DFT results

Zr4NiP (zirconium nickel phosphide) (P4/nbm) by r2SCAN -> shear modulus 38 GPa, Young's modulus 103 GPa
Y-Rh-Zn compound YRhZn2 (Cmcm) by r2SCAN -> shear modulus 27 GPa, Young's modulus 73 GPa
Ir-Al compound Ir3Al4 (R-3m) by r2SCAN -> shear modulus 88 GPa, Young's modulus 230 GPa
HfTaGe (Pnma) by r²SCAN+rVV10 -> shear modulus 102 GPa, Young's modulus 256 GPa